Simulation summary

GGA-PBEsol run on As1 Mn1 (P6₃/mmc), initial space group P63/mmc finished: formation energy from the elements = -0.2 eV per atom [experimental value: formation enthalpy = -57.3 kJ/mol, or -0.297 eV/atom (kaneite, single crystal, 298.15 K)]
GGA-PBE run on Nb1 O4 Y1 (Cmmm) finished: formation energy from the elements = -3.0 eV per atom
GGA-PBEsol run on Hg1 Mg3 Se1 Te3 (R3m) finished: formation energy from the elements = -0.7 eV per atom
PET-OMAD-S (machine-learned potential) run on Hf4 Nb1 Si6 Ta5 (P3) finished: formation energy from the elements = -0.7 eV per atom
GGA-PBE run on skutterudite-type NiP₃ finished: formation energy from the elements = -0.3 eV per atom [experimental value: formation enthalpy = -48 kcal/mol, or -0.52 eV/atom (298 K)]
SCAN run on Re1 S1 Se1 (P6̄m2) (remark: doubtful: it includes the strain energy of another functional's geometry) finished: formation energy from the elements = -0.1 eV per atom
PBE+D3(BJ) run on Ag2 Ga2 S1 Se3 (P3m1) finished: formation energy from the elements = 0.0 eV per atom
GGA-PBEsol run on Co1 Fe9 Pd1 Pt1 (Pm) finished: formation energy from the elements = 0.0 eV per atom